Simulation summary

r²SCAN run on Ga3PdIr2 in P4/mmm, #123 finished: unit-cell parameter a = 2.915 Å, cell length c = 9.971 Å, density ρ = 13.72 g/cm³, nearest-neighbor distance averaged over all atoms = 2.631 Å, minimum distance between any two atoms = 2.613 Å
GGA-PBEsol run on PbAgCs2Cl6 in I4/m, #87, sulfur at the chlorine position (site 1 of 2), site fraction 1/18 finished: unit-cell parameter a = 7.493 Å, cell length c = 10.48 Å, mean dopant–neighbour distance over the 2 closest atoms = 2.478 Å, relative change in mean atomic volume = -1.178 %
r2SCAN+D3(BJ) run on PtSnZr2Se8 in P3m1, #156 finished: unit-cell parameter a = 3.773 Å, cell length c = 23.95 Å
r²SCAN run on MnNi3Zn2 in P4/mmm, Al substituting for Zn, 1 in 8 finished: unit-cell parameter a = 2.896 Å, cell length c = 8.515 Å, mean dopant–neighbour distance over the 14 closest atoms = 2.645 Å, relative change in mean atomic volume = 0.127 %
GGA-PBEsol run on Ni2PdPt in R-3m, #166, cobalt at the nickel position (next to 9 Ni and 3 Pd), doped with 6.25% cobalt finished: unit-cell parameter a = 2.650 Å, cell length c = 50.83 Å, mean dopant–neighbour distance over the 12 closest atoms = 2.575 Å, relative change in mean atomic volume = 0.045 %
r²SCAN run on B1 ZnO, silicon at the zinc position, site fraction 1/16 finished: unit-cell parameter a = 4.304 Å, mean dopant–neighbour distance over the 6 closest atoms = 1.828 Å, relative change in mean atomic volume = 1.939 %
r2SCAN+rVV10 run on MoW3Se4Te4 in P-6m2, #187 finished: unit-cell parameter a = 3.417 Å, cell length c = 27.38 Å
r²SCAN run on Zn2SeTe in P1, #1, arsenic at the selenium position (site 1 of 2), site fraction 1/8 finished: unit-cell parameter a = 4.150 Å, b-axis length = 7.208 Å, cell length c = 7.222 Å, mean dopant–neighbour distance over the 4 closest atoms = 2.396 Å, relative change in mean atomic volume = -0.285 %
r²SCAN run on Pb6S2Se3Te in P3m1, #156 finished: unit-cell parameter a = 4.362 Å, cell length c = 21.37 Å
r²SCAN run on PdHfSi in Pnma, #62, arsenic at the silicon position, site fraction 1/8 finished: unit-cell parameter a = 6.572 Å, b-axis length = 3.886 Å, cell length c = 7.576 Å, mean dopant–neighbour distance over the 9 closest atoms = 2.699 Å, relative change in mean atomic volume = 0.662 %
GGA-PBEsol run on AuNaO2 in P2_1/m, #11 finished: unit-cell parameter a = 3.599 Å, b-axis length = 5.887 Å, cell length c = 5.893 Å
r²SCAN run on AlGa3In4N8 in Cmm2, #35 finished: unit-cell parameter a = 6.683 Å, b-axis length = 6.688 Å, cell length c = 9.462 Å
r²SCAN run on Pt5Ta4 in I4/mmm, #139 finished: unit-cell parameter a = 8.722 Å, cell length c = 3.858 Å, density ρ = 19.23 g/cm³, nearest-neighbor distance averaged over all atoms = 2.785 Å, mean Ta–neighbor distance (12 nearest neighbors) = 2.863 Å
r2SCAN+rVV10 run on Ge2SeTe in Pmc2_1, #26 finished: unit-cell parameter a = 3.985 Å, b-axis length = 4.590 Å, cell length c = 11.45 Å, density ρ = 5.582 g/cm³, nearest-neighbor distance averaged over all atoms = 2.600 Å, average interlayer spacing = 5.722 Å
r²SCAN run on YAsO in Imm2 finished: unit-cell parameter a = 3.931 Å, b-axis length = 14.20 Å, cell length c = 3.960 Å, density ρ = 5.404 g/cm³, nearest-neighbor distance averaged over all atoms = 2.358 Å, minimum distance between any two atoms = 2.247 Å
r²SCAN run on MnSrCs2Br6 in P-3m1, #164 finished: unit-cell parameter a = 7.837 Å, cell length c = 7.259 Å
r²SCAN run on NbZrHf2N4 in I-4m2, #119 finished: unit-cell parameter a = 4.515 Å, cell length c = 9.030 Å, density ρ = 10.77 g/cm³, nearest-neighbor distance averaged over all atoms = 2.229 Å, minimum distance between any two atoms = 2.211 Å
r²SCAN run on CsCaMnCl6 in C2 finished: unit-cell parameter a = 6.978 Å, b-axis length = 11.18 Å, cell length c = 7.740 Å
r²SCAN run on α-PbO2 in Pbcn, #60, chromium at the lead position, site fraction 1/8 finished: unit-cell parameter a = 5.041 Å, b-axis length = 5.954 Å, cell length c = 5.410 Å, mean dopant–neighbour distance over the 6 closest atoms = 1.878 Å
r²SCAN run on Al2Rh3Mo in P4/mmm, #123 finished: unit-cell parameter a = 2.867 Å, cell length c = 9.943 Å, density ρ = 9.316 g/cm³, nearest-neighbor distance averaged over all atoms = 2.585 Å, mean Mo–neighbor distance (12 nearest neighbors) = 2.793 Å
rev-vdW-DF2 run on W2SSeTe2 in P3m1, #156, antimony at the tellurium position (site 1 of 2), doped with 25% antimony finished: unit-cell parameter a = 3.337 Å, cell length c = 13.66 Å, mean dopant–neighbour distance over the 3 closest atoms = 2.853 Å, relative change in mean atomic volume = -0.809 %
r²SCAN run on In2Ga2AsSb3 in P3m1, Si substituting for As, 1 in 4 finished: unit-cell parameter a = 4.367 Å, cell length c = 14.65 Å, mean dopant–neighbour distance over the 4 closest atoms = 2.529 Å, relative change in mean atomic volume = -0.810 %
r²SCAN run on Mo8Ta in I4/mmm, #139, lead at the molybdenum position (next to 6 Mo and 2 Ta), site fraction 1/24 finished: unit-cell parameter a = 9.552 Å, cell length c = 3.183 Å, mean dopant–neighbour distance over the 8 closest atoms = 2.834 Å, relative change in mean atomic volume = 1.607 %
r²SCAN run on AlPd12Sc3 in P4/mmm, #123, copper at the palladium position (site 2 of 5), site fraction 1/24 finished: unit-cell parameter a = 3.982 Å, cell length c = 15.43 Å, mean dopant–neighbour distance over the 12 closest atoms = 2.689 Å, relative change in mean atomic volume = -0.651 %